{"formula": "defect complex of an oxygen vacancy and an added hydrogen atom near the a-ZrO2/a-Al2O3 heterointerface", "case": "5.4 Å from interface 1 on the amorphous ZrO2 side", "xc": "HISS", "remark": "one site in one model; shallow levels aren't counted; the passivant doesn't stay bonded at the defect; includes a wider rearrangement of the stack; its depth differs with its charge", "stable charge with the Fermi level at the VBM of amorphous ZrO2 [e]": 3, "stable charge with the Fermi level at the CBM of amorphous ZrO2 [e]": -1}